formula  symmetry  theory  bulk modulus [GPa]
ZnWN2  P63/mmc  r²SCAN  289